Calculated properties

MS2 run on trigonal Mo2SSe2Te (space group P3m1), Cl_{Se} center (site 1 of 2), doped with 25% chlorine finished: total spin magnetic moment of the cell = 1 Bohr magnetons, maximum local spin moment = 0.810 Bohr magnetons
DFT-PBEsol run on CsNaTiO3 (space group Cmcm), H substituting for O (6-fold site), 1 in 18 finished: total spin magnetic moment of the cell = 1 Bohr magnetons, maximum local spin moment = 0.438 Bohr magnetons
DFT-PBEsol run on cubic MnPd7 (space group Fm-3m), Cu_{Pd} center (next to 12 Pd), 1 of 28 replaced (remark: not the ground state; doubtful) finished: total spin magnetic moment of the cell = 22.45 Bohr magnetons
DFT-r2SCAN run on triclinic H2CuSeO5 (space group P-1), F_{O} center (site 5 of 5), 1 of 20 replaced finished: total spin magnetic moment of the cell = 3 Bohr magnetons, maximum local spin moment = 0.737 Bohr magnetons